Simulation summary

[r²SCAN+U] O2W in P4_2/mnm, #136: mean phonon frequency (W) = 183 cm-1, mean phonon frequency (O) = 463 cm-1
[r²SCAN+U] F16Mn7 in R-3, #148: mean phonon frequency (Mn) = 222 cm-1, mean phonon frequency (F) = 269 cm-1
[r²SCAN+U] NiCoMnF6 in P42nm: mean phonon frequency (Ni) = 233 cm-1, mean phonon frequency (Co) = 219 cm-1, mean phonon frequency (Mn) = 207 cm-1, mean phonon frequency (F) = 291 cm-1
[DFT-r2SCAN] ordered Cd0.25Zn0.75O in P3m1, #156: mean phonon frequency (Cd) = 125 cm-1, mean phonon frequency (Zn) = 180 cm-1, mean phonon frequency (O) = 429 cm-1
[r²SCAN+rVV10] AsAuO2 in C2, #5: mean phonon frequency (Au) = 96 cm-1, mean phonon frequency (As) = 284 cm-1, mean phonon frequency (O) = 455 cm-1
[DFT-r2SCAN] AgZn2F5 in Cmcm: mean phonon frequency (Ag) = 81 cm-1, mean phonon frequency (Zn) = 188 cm-1, mean phonon frequency (F) = 270 cm-1
[DFT-r2SCAN] AlBiO6Pt in P-31c, #163: mean phonon frequency (Bi) = 141 cm-1, mean phonon frequency (Pt) = 205 cm-1, mean phonon frequency (Al) = 399 cm-1, mean phonon frequency (O) = 467 cm-1
[r²SCAN+U] Ba3CoO6Sc in R-3c, #167: mean phonon frequency (Ba) = 114 cm-1, mean phonon frequency (Co) = 307 cm-1, mean phonon frequency (Sc) = 298 cm-1, mean phonon frequency (O) = 383 cm-1
[DFT-r2SCAN] As4CdGa4S in R3m, #160: mean phonon frequency (Cd) = 100 cm-1, mean phonon frequency (Ga) = 177 cm-1, mean phonon frequency (As) = 184 cm-1, mean phonon frequency (S) = 255 cm-1
[DFT-r2SCAN] B3Ba4N6Na in Im-3m, #229: mean phonon frequency (Na) = 174 cm-1, mean phonon frequency (Ba) = 90 cm-1, mean phonon frequency (B) = 752 cm-1, mean phonon frequency (N) = 457 cm-1
[r²SCAN+rVV10] HgRb2SnTe4 in I-42m, #121: mean phonon frequency (Rb) = 73 cm-1, mean phonon frequency (Hg) = 56 cm-1, mean phonon frequency (Sn) = 130 cm-1, mean phonon frequency (Te) = 90 cm-1
[r²SCAN+rVV10] FRbS2Zr in P2_1/m, #11: mean phonon frequency (Rb) = 83 cm-1, mean phonon frequency (Zr) = 173 cm-1, mean phonon frequency (S) = 236 cm-1, mean phonon frequency (F) = 258 cm-1
[DFT-r2SCAN] CrLaOS2 in Pnma, #62: mean phonon frequency (La) = 126 cm-1, mean phonon frequency (Cr) = 243 cm-1, mean phonon frequency (O) = 409 cm-1, mean phonon frequency (S) = 243 cm-1
[r²SCAN+U] AlFeLa2O6 in R-3, #148: mean phonon frequency (La) = 129 cm-1, mean phonon frequency (Fe) = 268 cm-1, mean phonon frequency (Al) = 417 cm-1, mean phonon frequency (O) = 405 cm-1
[r²SCAN+rVV10] F12Ge5 in P2_1/c, #14: mean phonon frequency (Ge) = 186 cm-1, mean phonon frequency (F) = 288 cm-1
[DFT-r2SCAN] AlGeNa in P4/nmm, #129: mean phonon frequency (Na) = 141 cm-1, mean phonon frequency (Al) = 254 cm-1, mean phonon frequency (Ge) = 145 cm-1